Simulation summary

HISS run on C dangling bond (backed by three Si, a C adatom over a second-layer C) near the interface of nitrided SiO2 on the polar faces of 4H-SiC, 0.5 Å into the amorphous SiO2 from interface 1, the Si face, (0001), of 4H-SiC against nitrided SiO2, total charge +1, reaction: C-H + H in a bond of the channel → bare C + H2 (remark: one path at one site in one model; the bonds that change differ from those named; an end point may not be fully relaxed; the path dips below its end; the same calculation in HSE06 missed its lab check) finished: energy change of the reaction (products minus reactants) = 0.05 eV
r2SCAN+rVV10 run on substitutional defect W_Se in an unsupported 2H-WSe2 sheet one monolayer thick finished: lowest-energy charge state for a mid-gap Fermi level = 0.00 e
ωB97X-D3(BJ) run on gaseous Mg(SH)2⁻, doublet, anion of: bis(sulfanyl)magnesium finished: centre-to-ligand Mg–S distance = 2.395 Å, S–Mg–S angle = 114 degrees
HSE06 on r2SCAN+rVV10 geometries run on monoclinic HfO2 of space group P21/c doped with Sc at a 6.25% cation-site fraction and F at a 3.12% anion-site fraction, stress-free, Hf30Sc2O62F2 SQS supercell, one configuration (remark: not checked against measurements) finished: energy relative to the polar o-phase (Pca2_1) = -68.4 meV per formula unit